First-principles data

formula  system  theory  remark  result
β-Si₃N₄(0001) surface terminated with 6.0 NH₂ and 6.0 NH per nm²  band of the N-H stretch of weakly hydrogen-bonded NH bonded to two Si (the higher in wavenumber of 2 such; one mode per cell) at the reacting site before the step N-HfCl3* + NH3 → N-HfCl2(NH2)* + HCl (earlier: HfCl4 binds at N-H and loses Cl as HCl), supercell cross-section 1.5 nm²  rev-vdW-DF2  -  average length of the stretching bonds 1.024 Å
Si(100)-(2×1):H,OH (one of each per dimer, OH at the same end of every dimer in a row)  band of the Hf-O stretch of O bonded to Hf and Si (mixed with the motion of the slab's own bonds; Si-O stretch of O bonded to Hf and Si; one mode per cell) at the reacting site before the step O-H* + O-HfCl3* → (O)2HfCl2* + HCl (earlier: HfCl4 binds at O-H and loses Cl as HCl), supercell cross-section 1.2 nm²  PBEsol  -  average length of the stretching bonds 1.924 Å
amorphous SiO2 with 4.1 OH per nm²  band of the antisymmetric Si-O stretch of O bonded to two Si (mixed with the Si-O stretch of OH bonded to Si; bend of OH bonded to Si; the lower in wavenumber of 2 such; 2 modes per cell) at the reacting site after the step O-H* + O-Si(nPr)Cl2* → (O)2Si(nPr)Cl* + HCl (earlier: Si(nPr)Cl3 binds at O-H and loses Cl as HCl), 1.5 nm² cell  PBEsol  one small patch, and a learned potential made the glass; the product may have lower forms  average length of the stretching bonds 1.665 Å
amorphous InGaZnO₄ with a surface OH density of 6.9 nm⁻²  band of the O-C stretch of CH bonded to two C and O (mixed with the C-C stretch of CH3 bonded to C; one mode per cell) at the reacting site before the step O-AlMe(OiPr)* + H2O → O-Al(OH)(OiPr)* + CH4 (earlier: AlMe2(OiPr) monomer binds at O-H and loses Me as CH4), supercell cross-section 1.2 nm²  rev-vdW-DF2  one small patch, and a learned potential made the glass  average length of the stretching bonds 1.464 Å
clean Mo(110)  band of the antisymmetric W-Cl stretch of Cl bonded to Mo and W (one mode per cell) at the reacting site after the step WCl5 → WCl4* + Cl*, supercell cross-section 1.1 nm²  r2SCAN+rVV10  the product may have lower forms  average length of the stretching bonds 2.394 Å; longitudinal Cartesian force constant between the bonded atoms 7.8 eV/Å²
hydroxylated α-Al₂O₃(0001) surface with 15.3 bridging OH groups per nm²  band of the O-H stretch of hydrogen-bonded OH bonded to two Al (the lower in wavenumber of 2 such; one mode per cell) at the reacting site before the step O-SiMe3* + AlMe3 → O-AlMe2* + SiMe4 (earlier: SiMe3(NMe2) binds at O-H and loses NMe2 as HNMe2), supercell cross-section 1.4 nm²  rev-vdW-DF2  -  average length of the stretching bonds 0.985 Å
clean Cu(111)  band of the S-C stretch of CH2 bonded to C and S (one mode per cell) at the reacting site after the step EtSH → SEt* + H* (EtSH dissociates at a bond to H), supercell cross-section 0.9 nm²  PBEsol  the product may have lower forms  average length of the stretching bonds 1.851 Å
clean Al(111)  band of the antisymmetric Al-N stretch of N bonded to two Al and two C (mixed with the skeletal bend at N bonded to two Al and two C; one mode per cell) at the reacting site after the step SiMe3* → SiMe2* + Me* (earlier: SiMe3(NMe2) dissociates at its bond to NMe2), supercell cross-section 1.1 nm²  r2SCAN+rVV10  the product may have lower forms  average length of the stretching bonds 2.001 Å; longitudinal Cartesian force constant between the bonded atoms 5.4 eV/Å²; fraction of the band's vibrational character from the assigned motion 55 %